{"compound": "TaVN", "space_group": "P3m1", "system": "neutral nitrogen vacancy (Vac_N), 27-atom supercell", "method": "DFT (r2SCAN)", "DOS within ~0.4 eV of E_F [states/eV per atom]": 0.603}
{"compound": "Mn2Fe3PtNi2", "space_group": "Pm", "method": "DFT (r2SCAN)", "DOS within ~0.4 eV of E_F [states/eV per atom]": 0.623, "spin polarisation of the electronic states near the Fermi level [%]": -48.87, "maximum atom-resolved spin moment [Bohr magnetons]": 3.731}
{"compound": "Pd4CuSn", "space_group": "C2/m", "system": "neutral Pd vacancy (next to 2 Cu, 7 Pd and 3 Sn), 36-atom cell", "method": "DFT (PBEsol)", "DOS within ~0.4 eV of E_F [states/eV per atom]": 0.479}
{"compound": "FrZnAs", "space_group": "P-6m2", "system": "In substituting for Zn, 1 in 12", "method": "DFT (PBEsol)", "DOS within ~0.4 eV of E_F [states/eV per atom]": 0.226}
{"compound": "SrLa2AlO", "space_group": "P2/m", "system": "Cl substituting for O, 1 in 6", "method": "DFT (PBEsol)", "DOS within ~0.4 eV of E_F [states/eV per atom]": 0.607}
{"compound": "Zr5AgIn3", "space_group": "P63/mcm", "system": "neutral zirconium vacancy (V_Zr) (14-fold site), 36-atom supercell", "method": "DFT-LDA", "DOS within ~0.4 eV of E_F [states/eV per atom]": 0.912}
{"compound": "Sr2CaZn3Sn4", "space_group": "P-4m2", "system": "neutral Sr vacancy, 30-atom cell", "method": "r2SCAN+rVV10", "DOS within ~0.4 eV of E_F [states/eV per atom]": 0.330}
{"compound": "WRhPtNi", "space_group": "I-4m2", "method": "DFT (PBEsol)", "DOS within ~0.4 eV of E_F [states/eV per atom]": 0.745}